DFT results

Calculations on the reaction O-H* + SiH2(NEt2)2 → O-SiH(NEt2)2* + H2 (SiH2(NEt2)2 = bis(diethylamino)silane) on a-SiO2 with a surface OH coverage of 4.1 per nm² (slab cell with a surface area of 1.45 nm²) with HSE06-D3(BJ)//r2SCAN+rVV10 (remark: r2SCAN+rVV10 missed its lab check on barriers; one patch of a glass that a learned potential made; the slab has a lower form) yield a TS energy relative to separated reactants of 0.17 eV.